{"compound": "Sr5Mg", "space_group": "R32, No. 155", "system": "Zr_Sr (next to 3 Mg and 9 Sr), substitution level 1/20", "method": "DFT-PBEsol", "DOS near E_F (about ±0.4 eV) [states/eV per atom]": 1.334}
{"compound": "NaAg2AsO4", "space_group": "I-42m, No. 121", "system": "(100)-oriented surface, 12.3-Å-thick slab", "method": "DFT (r2SCAN)", "EA [eV]": 5.15}
{"compound": "CaPd3Al2", "space_group": "P6/mmm, No. 191", "method": "DFT (r2SCAN)", "bulk modulus K [GPa]": 116}
{"compound": "CuZn2P2O8", "space_group": "P-1, No. 2", "method": "DFT (r2SCAN)", "maximum local spin moment [μ_B]": 0.703}
{"compound": "Ce4CuPt3In2", "space_group": "Amm2, No. 38", "method": "hybrid DFT (HSE06)", "remark": "doubtful: it includes the strain energy of another functional's geometry", "ΔE_mix vs. P4/mbm Ce2Pt2In and P4/mbm Ce2Cu2In [meV/atom]": -18.24}
{"compound": "Ti2Ni2Sn", "space_group": "P42/mnm, No. 136", "system": "(100)-oriented surface, 13.5-Å-thick slab", "method": "hybrid DFT (HSE06)", "electron work function [eV]": 3.75}
{"compound": "Sc4As3S", "space_group": "Cmmm, No. 65", "system": "S_As^0 (site 1 of 2), simulation box of 32 atoms", "method": "optB88-vdW", "DOS near E_F (about ±0.4 eV) [states/eV per atom]": 0.316}
{"compound": "Mn2Au9Ag", "space_group": "P4/mmm", "system": "neutral H interstitial, 24-atom cell, from the pure elements", "method": "SOGGA", "remark": "not the ground state; doubtful: it includes the strain energy of another functional's geometry", "formation enthalpy [eV]": 0.51}